Simulation summary

## Al3BeHfSc (space group R-3m)
PBEsol results
electron-phonon-coupling-weighted log-average phonon energy: 24.2 meV
London magnetic penetration depth of the defect-free crystal: 76 nm
superconducting coherence length in the clean limit: 1580 nm
λ⟨ω²⟩: 306 meV²

## Ga2LiPt (space group Fm-3m)
PBEsol results
electron-phonon-coupling-weighted log-average phonon energy: 11.5 meV
London magnetic penetration depth of the defect-free crystal: 33 nm
superconducting coherence length in the clean limit: 2970 nm
λ⟨ω²⟩: 126 meV²

## PoSnTh2 (space group R3m)
PBEsol results
electron-phonon-coupling-weighted log-average phonon energy: 8.5 meV
λ⟨ω²⟩: 18 meV²

## BeScSi (space group P63/mmc)
PBEsol results
electron-phonon-coupling-weighted log-average phonon energy: 30.8 meV
London magnetic penetration depth of the defect-free crystal: 48 nm
superconducting coherence length in the clean limit: 3007 nm
λ⟨ω²⟩: 506 meV²

## AuLi2Sn (space group F-43m)
PBEsol results
electron-phonon-coupling-weighted log-average phonon energy: 10.6 meV
London magnetic penetration depth of the defect-free crystal: 35 nm
superconducting coherence length in the clean limit: 5815 nm
λ⟨ω²⟩: 157 meV²

## SrSn5 (space group P6/mmm)
PBEsol results
electron-phonon-coupling-weighted log-average phonon energy: 6.0 meV
London magnetic penetration depth of the defect-free crystal: 42 nm
superconducting coherence length in the clean limit: 152 nm
spread of SC gap Δ(k) over the FS: 35 %
λ⟨ω²⟩: 66 meV²

## AuBi2Pd (space group P-3m1)
PBEsol results
electron-phonon-coupling-weighted log-average phonon energy: 7.2 meV
London magnetic penetration depth of the defect-free crystal: 37 nm
superconducting coherence length in the clean limit: 1382 nm
λ⟨ω²⟩: 41 meV²

## Nb2Ti (space group P-3m1)
PBEsol results
electron-phonon-coupling-weighted log-average phonon energy: 15.3 meV
London magnetic penetration depth of the defect-free crystal: 57 nm
superconducting coherence length in the clean limit: 12 nm
spread of SC gap Δ(k) over the FS: 17 %
λ⟨ω²⟩: 380 meV²

## CReTc2 (space group P-6m2)
r2SCAN results
electron-phonon-coupling-weighted log-average phonon energy: 26.3 meV
clean-limit London penetration depth (r2SCAN): 45 nm
clean-limit coherence length (r2SCAN): 624 nm
λ⟨ω²⟩ (r2SCAN): 528 meV²

## La2C2S (space group C2/m)
PBEsol results
electron-phonon-coupling-weighted log-average phonon energy: 17.2 meV
London magnetic penetration depth of the defect-free crystal: 58 nm
superconducting coherence length in the clean limit: 163 nm
spread of SC gap Δ(k) over the FS: 55 %
λ⟨ω²⟩: 1003 meV²

## Ag2GeLi (space group Fm-3m)
PBEsol results
electron-phonon-coupling-weighted log-average phonon energy: 9.2 meV
London magnetic penetration depth of the defect-free crystal: 36 nm
superconducting coherence length in the clean limit: 3465 nm
λ⟨ω²⟩: 93 meV²

## perovskite-type BRh3Sc
PBEsol results
electron-phonon-coupling-weighted log-average phonon energy: 17.6 meV
λ⟨ω²⟩: 181 meV²

## Ge2MoTiZr2 (space group Immm)
PBEsol results
electron-phonon-coupling-weighted log-average phonon energy: 20.4 meV
λ⟨ω²⟩: 170 meV²
superconducting thermodynamic critical field B_c at T = 0 K: 0 mT

## CuSiP2 (space group I-42d)
r2SCAN results
electron-phonon-coupling-weighted log-average phonon energy: 15.6 meV
clean-limit London penetration depth (r2SCAN): 64 nm
clean-limit coherence length (r2SCAN): 106 nm
superconducting gap variation over the Fermi surface (r2SCAN): 33 %
λ⟨ω²⟩ (r2SCAN): 479 meV²

## Ti2AsSe (space group P-6m2)
PBEsol results
electron-phonon-coupling-weighted log-average phonon energy: 18.6 meV
λ⟨ω²⟩: 168 meV²

## Zr2TcAg (space group P4/mmm)
PBEsol results
electron-phonon-coupling-weighted log-average phonon energy: 13.5 meV
London magnetic penetration depth of the defect-free crystal: 52 nm
superconducting coherence length in the clean limit: 131 nm
spread of SC gap Δ(k) over the FS: 40 %
λ⟨ω²⟩: 170 meV²